First-principles data

| Crystal | Symmetry | System | Functional | Remark | Result |
|---|---|---|---|---|---|
| SnTi3S8 | R-3m, no. 166 | - | vdW-DF3-opt1 | - | density of states within about 0.4 eV of the Fermi energy 0.194 states/eV per atom |
| ordered Cu2Al0.5In0.5S3 | Cm, no. 8 | +1% axial strain in the [001] direction | HLE17 | - | density of states within about 0.4 eV of the Fermi energy 0.573 states/eV per atom |
| BaSrZrTaO6 | I-4m2, no. 119 | - | r2SCAN | - | density of states within about 0.4 eV of the Fermi energy 0.196 states/eV per atom |
| Fe5CoRh2 | I4/mmm, no. 139 | - | HSE06 | - | density of states within about 0.4 eV of the Fermi energy 0.186 states/eV per atom; electron spin polarization in an energy window around EF 3.62 %; max. atomic spin moment ms 3.364 μB |
| ZrTi6C2N5 | Cm, no. 8 | - | MS2 | - | density of states within about 0.4 eV of the Fermi energy 0.334 states/eV per atom |
| NbRu3O8 | C2/m, no. 12 | at 5 GPa | LDA | - | density of states within about 0.4 eV of the Fermi energy 0.657 states/eV per atom |
| RhCo3Ni2Ga6 | I4/mmm, no. 139 | +3% biaxial strain parallel to (110), zero out-of-plane strain | HSE06 | - | density of states within about 0.4 eV of the Fermi energy 0.243 states/eV per atom; electron spin polarization in an energy window around EF -2.17 %; max. atomic spin moment ms 1.679 μB |
| NbC (columbium carbide) | Immm, no. 71 | - | MS0 | - | density of states within about 0.4 eV of the Fermi energy 0.350 states/eV per atom |
| AlGaNAs | Pmm2 | Pmm2 order with 44% unlike pairs | SCAN | - | density of states within about 0.4 eV of the Fermi energy 0.113 states/eV per atom |
| Ta2WVO8 | P3m1, no. 156 | - | rev-vdW-DF2 | doubtful | density of states within about 0.4 eV of the Fermi energy 0.426 states/eV per atom; electron spin polarization in an energy window around EF -13.53 % |
| Mg4Ta4FeRu3Ni4 | P-43m, no. 215 | - | r2SCAN | - | density of states within about 0.4 eV of the Fermi energy 0.629 states/eV per atom |
| NiAg2Cu2Ir2 | P1 | P1 order with 68% unlike pairs | r2SCAN | - | density of states within about 0.4 eV of the Fermi energy 1.010 states/eV per atom; energy per atom referenced to the Cm-ordered phase with 82% unlike pairs -26.87 meV per atom |
| Cd4MnPd5 | P4/mmm, no. 123 | nonmagnetic calculation | r2SCAN | - | density of states within about 0.4 eV of the Fermi energy 0.660 states/eV per atom |
| ordered TiNiGe0.25Si0.75 | Pm, no. 6 | -1% axial strain in the [100] direction | LDA | - | density of states within about 0.4 eV of the Fermi energy 0.539 states/eV per atom |
| Ti3Ru2Ir | I4/mmm | - | PBEsol | - | density of states within about 0.4 eV of the Fermi energy 0.904 states/eV per atom |
| La3Cu4Sn4 | I-43m | - | WC | - | density of states within about 0.4 eV of the Fermi energy 0.624 states/eV per atom |